DFT results

Hf4PtAu7Al4 in No. 44, middle pair | hybrid DFT (HSE06) | density of states within about 0.4 eV of the Fermi level 0.225 states/eV per atom
WMo3Se7Te in No. 6, neutral Se vacancy (site 7 of 7), 24-atom cell, from the pure elements | r²SCAN+rVV10 | formation energy 3.19 eV
In4P3Sb in Pmm2, neutral P vacancy (site 2 of 2), 32-atom cell, from the pure elements | DFT (r2SCAN) | formation energy 2.73 eV
Cd2HgZn3S6 in No. 156, neutral Cd vacancy (site 1 of 2), 36-atom cell, from the pure elements | hybrid DFT (HSE06) (remark: doubtful: it includes the strain energy of another functional's geometry) | formation energy 4.75 eV
Sc6As5Se in C2/m, (010) surface, 5.7 Å film | DFT (LDA) | work function 3.98 eV
Ge7C in No. 6, Ga incorporated on the Ge sublattice (site 3 of 7), 1 in 28 | SevenNet-l3i5 (machine-learned potential) | substitution energy -0.15 eV
FeCoPtNi in I-4m2 | PET-OMat-S (machine-learned potential) (remark: without LO-TO splitting) | highest zone-center phonon 227 cm-1
Cu4CrSe4 in No. 121, neutral Cr vacancy, 36-atom cell, from the pure elements | SevenNet-l3i5 (machine-learned potential) | formation energy 0.63 eV
Ge2Si3C3 in No. 38, neutral C vacancy (site 1 of 2), 32-atom cell | DFT (r2SCAN) | density of states within about 0.4 eV of the Fermi level 0.091 states/eV per atom
Pt2AuZn6 in No. 12, (010) face, 7.6 Å film | HSE12s | density of states within about 0.2 eV of the Fermi level 0.251 states/eV per atom
In3Sn in No. 221, neutral C in an interstitial position, 32-atom cell, In-rich | DFT-PBEsol (remark: doubtful) | formation energy 2.76 eV
NbMoSe2Te2 in No. 187, neutral Mo on the Te site, 24-atom cell, from the pure elements | r²SCAN+rVV10 | formation energy 3.73 eV
Hf3TiS8 in No. 166, freestanding sheet, 2 layers | r²SCAN+D3(BJ) | cleavage energy 0.36 J/m2
zinc metavanadate (ZnV2O6) in No. 38, (110) face, 7.4 Å film | DFT (r2SCAN) | surface energy 0.36 J/m2
La8SiBi5 in No. 82 | DFT (r2SCAN) | lattice constant a 9.762 Å | lattice constant c 9.860 Å
RhPd3 in No. 221, neutral C in an interstitial position, 32-atom cell, Pd-rich | DFT (r2SCAN) (remark: doubtful) | formation energy 0.42 eV